Computed values

Q: What does r2SCAN give for Sn₃PbS₃Se [Cm] (remark: doubtful: the cell and its end members may not have kept one structure)?
A: The energy of mixing from Pb4S3Se and Sn4S3Se in the C2/m structure is -2.914 meV/atom.